Computed values

Q: What does HSE06 give for a vanadium-on-selenium substitution in CaSeO4 (Cmce, No. 64) (on 1 of 4 sublattice sites)?
A: The calculated largest gap near EF is 3.545 eV, the calculated E_gap (HOMO-LUMO) is 2.100 eV, the net spin magnetization integrated over the cell is 1 μ_B and the largest single-site spin moment (m_max) is 0.761 μ_B.

Task: estimate the MACE-MPA-0 (machine-learned potential) result for the (10-10) surface of LiRhS2 (P-3m1) (9.3 Å film).
Answer: surface energy γ 0.77 J/m²